{"formula": "adsorbate-free rutile-type TiO2(110)", "case": "etch step HCl(g) → Cl (on 1 Ti) + H (on 1 O) (HCl splitting its H-Cl bond, starting over Ti and O), 1.15 nm² cell", "xc": "rev-vdW-DF2//r2SCAN+rVV10", "remark": "not checked against measurements; sensitive to the slab's thickness", "reaction energy from the separated reactants to the product [eV]": -1.33}
{"formula": "(Mg, Nb)-codoped w-GaN with Mg on 33.3% and Nb on 16.7% of cation sites", "case": "stress-free, one quasi-random Ga24Mg16Nb8N48 cell", "xc": "DFT (LDA)", "remark": "not checked against measurements", "low-frequency dielectric constant for E ⊥ c, clamped cell": 11.56, "εzz (static, z ∥ c) at constant strain": 14.23}
{"formula": "low-density non-crystalline InGaZnO4 (mass density 5.53 g/cm³)", "case": "In atom (bonded to 5 O; 3.77 Å from the defect) at an O vacancy (charge +2; the missing O was bonded to 2 In, 1 Ga and 1 Zn; nearest metals Zn at 2.2 Å, In at 2.5 Å, In at 2.6 Å, Ga at 3.0 Å and Ga at 3.3 Å)", "xc": "DFT-r2SCAN", "remark": "such values missed their lab check, which had only other elements; a learned potential made the glass; includes a lasting rearrangement of the glass", "QCC C_Q for In-115 [MHz]": 318, "electric-field-gradient (EFG) asymmetry η": 0.71}
{"formula": "initially bare Mo(100), after adsorbing 1.3 Cl per nm²", "case": "removal of one surface atom as Mo(g), 0.79 nm² cell", "xc": "RPBE//r2SCAN+rVV10", "remark": "not checked against measurements; a rebuilt layer, which a real surface needn't reach; an upper bound; r2SCAN+rVV10's magnetism here may be an artefact", "energy cost of removal at the easiest site found, with any ligands abstracted from the surface [eV]": 5.89}
{"formula": "subsurface interstitial N under the Ru(0001) surface", "case": "the most weakly bound atom of an adsorbed layer of 5.2 N atoms/nm² (3 per cell), with the others left on the surface, most stable site up to 2.15 Å deep", "xc": "rev-vdW-DF2", "largest shift in a host atom's position caused by all nitrogen atoms in the cell [Å]": 0.76, "host deformation energy E_def (per cell, all N atoms combined) [eV]": 2.53}
{"formula": "ion-pair production in the gas phase (e + GaF(OH) → GaF⁺ + OH⁻ + e)", "xc": "r2SCAN-D4//ωB97X-D3(BJ)", "remark": "not checked against measurements", "thermochemical onset at 0 K [eV]": 10.90}
{"formula": "α-cristobalite SiO2(101) with 4.9 Q³ silanols/nm²", "case": "C atom (in C12H33N4Ti; bonded to 3 H and C; one of 4 alike) of reacted Ti(NEtMe)4 (turned into C12H33N4Ti (with H from the slab, on O)), coverage 0.61 per nm²", "xc": "HSE06 ΔSCF on r2SCAN+rVV10 geometries", "remark": "not checked against measurements; other products may be lower", "core-level C 1s binding-energy shift (relative to C bonded to 3 H and C in gaseous Ti(NEtMe)4) [eV]": 0.12}
{"formula": "vacant O site near the boundary between non-crystalline Al2O3 and non-crystalline InGa3Zn2O8", "case": "0.4 Å into the amorphous Al2O3 from interface 2, at a site bonded to 2 Al + 1 Ga + 1 In", "xc": "DFT-r2SCAN", "remark": "one site in one model; a nearby site is lower; a lower state of another sort isn't counted; includes a wider rearrangement of the stack; not converged with the cell's size; a lower structure may be missing; the same calculation in HSE06 missed its lab check", "effective U for charge state +1 [eV]": -1.43}